First-principles data

Within r2SCAN+rVV10, BaGeF4 in P4/nmm is found to have an electron effective mass m* of 0.68 m₀.
Within PBEsol, LaScO3 (lanthanum scandate) in P3m1 is found to have an electron effective mass m* of 1.01 m₀.
KLiNb2O6 in R3 was studied in PBE, where its electron effective mass m* equals 0.96 m₀.
Within PBEsol, cubic sodium tantalate (+3% (001) biaxial strain) (remark: doubtful) is found to have an electron effective mass m* of 0.40 m₀.
lead titanium tin oxide (Pb2TiSnO6) in Pmm2 (+1.5% (001) biaxial strain) was studied in PBEsol, where its electron effective mass m* equals 0.55 m₀.
CdZnTe2 in P3m1 (+0.8% biaxial strain in the (0001) plane) was studied in PBEsol, where its electron effective mass m* equals 0.07 m₀.
Within PBEsol, sodium lithium hydride (NaLiH2) in P4/mmm (+1% (001) biaxial strain) is found to have an electron effective mass m* of 0.45 m₀.
beryllium cadmium zinc selenide (BeCd2ZnSe4) in Pm (+1.5% biaxial (100) strain at constant perpendicular cell length) was studied in PBE, where its electron effective mass m* equals 0.11 m₀.
Within PBE+D3(BJ), Zn4S3Te in Cm (external pressure of 4 GPa) is found to have an electron effective mass m* of 0.17 m₀.
Within r2SCAN, Sr2BiTaO6 in Pmm2 is found to have an electron effective mass m* of 2.09 m₀.
Within r2SCAN, SnGeSi2O8 in Imm2 (+1.5% uniaxial strain along [010]) is found to have an electron effective mass m* of 0.32 m₀.
Within GLLB-SC, SiO2 in C2/c (-4.5% uniaxial strain along [010], other dimensions held) is found to have an electron effective mass m* of 0.58 m₀. When SiO2 (amorphous) is measured, the electron mass is 0.5 m_e (film, tunnelling effective mass, thermally grown thin oxide, Fowler-Nordheim tunnelling).
Ga4B3P7 in Cm (+1.5% [001] uniaxial strain) was studied in LDA, where its electron effective mass m* equals 0.32 m₀.
Within vdW-DF-cx, Li2TaSbO6 in R3 is found to have an electron effective mass m* of 0.68 m₀.
SnPtS4 in P2/m was studied in r2SCAN+D3(BJ), where its electron effective mass m* equals 0.50 m₀.
lanthanum scandium aluminum oxide (La2ScAlO6) in P4/mmm was studied in r2SCAN, where its electron effective mass m* equals 0.60 m₀.
strontium lead hafnium oxide (Sr2PbHf3O9) in P4/mmm (+1.2% [100]/[001] shear strain) was studied in PBE (remark: doubtful), where its electron effective mass m* equals 0.83 m₀.
Within PBE, yttrium gallium aluminum nitride (YGa3Al2N6) in Cm is found to have an electron effective mass m* of 0.21 m₀.
In2Ga3Sb3N8 in Pm was studied in r2SCAN (remark: doubtful: the gap is so narrow that the bands may be inverted), where its electron effective mass m* equals 0.37 m₀.
PbFCl in P63/mmc (-0.5% uniaxial strain along [0001]) was studied in PBE, where its electron effective mass m* equals 0.60 m₀.
Within PW91, lithium silver chloride (Li2AgCl3) in Immm (+2.4% biaxial (100) strain at constant perpendicular cell length) is found to have an electron effective mass m* of 0.44 m₀.
Mg3N2O8 in P21/c was studied in PBE+D3, where its electron effective mass m* equals 0.50 m₀.
lithium tantalum niobium oxide (Li2TaNbO6) in R-3 was studied in r2SCAN, where its electron effective mass m* equals 0.65 m₀.
Within PBEsol, magnesium zinc oxide (MgZn3O4) in P3m1 (-3.6% (0001) biaxial strain) (remark: doubtful: the differences between the cells may be largely numerical noise or rounding) is found to have an electron effective mass m* of 0.20 m₀.